DFT results

S at the Σ11 symmetric tilt grain boundary of bcc Mo with boundary plane (113) and tilt axis [1-10], one impurity atom per 0.99 nm² by PBEsol (remark: the same calculation in r2SCAN missed its lab check) => min E_seg vs. substitutional solute in bulk Mo (E_seg < 0: segregation favored) -2.47 eV